Calculated properties

When a Hf atom (bonded to 6 O at 1.93 to 2.24 Å; 1.3 Å into the amorphous HfO2 from the SiO2/HfO2 interface nearest the channel's lower face) in a stack of HfO$_2$/SiO$_2$:N/Si(001) is calculated with DFT-HSE06 (remark: one small model of the interface), the ground-state intrinsic atomic orbital (IAO) charge on the hafnium atom is 1.59 e.
We ran DFT-HSE06 on a Hf atom (bonded to 7 O at 1.98 to 2.68 Å and 1 H at 2.04 Å; bonded to the added H; 0.8 Å into the orthorhombic Hf0.5Zr0.5O2 from the interface) at an O vacancy with added H (charge +1; 0.8 Å into the orthorhombic Hf0.5Zr0.5O2 from the interface) in a stack of amorphous SiO$_2$ with an orthorhombic Hf$_{0.5}$Zr$_{0.5}$O$_2$(100) overlayer (remark: one small model of the interface; the alloy is an ordered stand-in) and found that its ground-state intrinsic atomic orbital (IAO) charge on the hafnium atom is 1.58 e.
When a Hf atom (bonded to 7 O at 2.05 to 2.63 Å; 3.5 Å from the defect's centre; 2.4 Å into the amorphous HfO2 from the interface) at an O vacancy (charge +2; 0.4 Å into the amorphous HfO2 from the interface) in a stack of amorphous In$_3$GaZn$_2$O$_8$ capped with amorphous HfO$_2$ is calculated with DFT-HSE06 (remark: one small model of the interface; includes a wider rearrangement of the stack; atoms move off their sites), the ground-state intrinsic atomic orbital (IAO) charge on the hafnium atom is 1.62 e.